Computed values

DFT-r2SCAN run on La3BiAl4O12 (Im-3m, no. 229) (remark: doubtful: the cell and its end members may not have kept one structure) finished: enthalpy of mixing ΔH_mix from the Pm-3m end members LaAlO3 and BiAlO3 = -2.031 meV per atom
MACE-MPA-0 (machine-learned potential) run on LaBiAl2O6 (P4/mmm, no. 123) finished: enthalpy of mixing ΔH_mix from the Pm-3m end members LaAlO3 and BiAlO3 = 3.174 meV per atom